First-principles data

Q: What does DFT (r2SCAN) give for a Zn atom (bonded to 4 O; to 5 O without the defect; 3.96 Å from the defect) at an O vacancy holding one H (charge +1; as H on metal; the missing O was bonded to 1 In and 2 Ga; nearest metals Ga at 1.5 Å, Ga at 2.0 Å, In at 2.5 Å, In at 3.2 Å and Ga at 3.6 Å) in InGaZnO4 (amorphous, quench rate = 3 K/ps) (remark: such values missed their lab check; a learned potential made the glass; includes a lasting rearrangement of the glass)?
A: The C_Q(⁶⁷Zn) is -25.8 MHz and the quadrupolar asymmetry parameter η_Q is 0.75.

Q: What does ωB97M-V//r2SCAN+rVV10 give for the reaction C6H15OSi* + H* → C6H16OSi at a full inhibitor layer of butyl(dimethylamino)dimethylsilane (bound by SiMe2(nBu)(NMe2) + H* → SiC6H15* + C2H7N; 0.7 per nm²) on methyl-terminated amorphous SiO2 with residual OH (2.8 Si-CH3 and 1.4 OH per nm²), a model of SiOCH (simulation cell cross-section 1.45 nm²) (remark: r2SCAN+rVV10 missed its lab check on layers' densities and losses; from a constrained structure, not a true saddle; one patch of a glass that a learned potential made; the products lie above the transition state; the saddle may be that of another motion; the slab may have a lower form)?
A: The reaction barrier is 5.67 eV.